First-principles data

Experimentally, CdS (hexagonal, P63mc) has a Debye temperature of 215 K. Experimentally, CdS (hexagonal, point group 6mm, P63mc) has a longitudinal speed of sound of 4500 m/s (single crystal, extensional mode). Experimentally, CdS (wurtzite, P63mc) has a transverse speed of sound of 1.84 km/s. With rVV10, we obtain for zinc blende CdS (space group F-43m, #216) a longitudinal speed of sound in a polycrystal of 4.090 km/s, a transverse speed of sound in a polycrystal of 1.839 km/s and an elastic Debye temperature of 208.5 K.

Calculations on a sheet of ZrReS4 with GGA-PBEsol yield a work function of 5.66 eV.

With r2SCAN+rVV10, we obtain for Ca2AsH (space group P4/nmm, #129) a formation energy of -1.14 eV per atom.

In experiments on Mn3Ge (hexagonal, P63/mmc), the ordered moment is 2 μB (for Mn, neutron diffraction). With HSE, we obtain for Mn3Ge (space group Pm-3n, #223) a density of states within about 0.4 eV of the Fermi level of 0.387 states/eV per atom, a spin polarisation near the Fermi level of 0.10 % and a largest spin moment on one atom of 4.148 μB.

Calculations on Ge substituting for Al in AuAl (space group P-6m2) (1 in 12) with GGA-PBEsol yield a substitution energy of 0.92 eV.

Calculations on Ir3PtAl4 (space group P4/mmm, #123) with PET-MAD-S 1.6 (machine-learned potential) yield a volume of 13.8 Å³ per atom.

With HSEsol+SOC, we obtain for Sr2AuCu(0 1 0) surface (space group P21/m, #11) (8.9-Å-thick slab) (remark: doubtful: it includes the strain energy of another functional's geometry) a surface energy of 0.65 J/m².

Calculations on Pd2AuCu2 (space group C2/m, #12) with r2SCAN+SOC yield a density of states within about 0.2 eV of the Fermi level of 0.322 states/eV per atom.